Calculated properties

We ran PBE0 on NaLiCu<sub>2</sub>O<sub>4</sub> [P-1] (remark: doubtful: it includes the strain energy of another functional's geometry) and found that its energy of mixing from NaCuO2 and LiCuO2 in the C2/m structure is 23.48 meV/atom.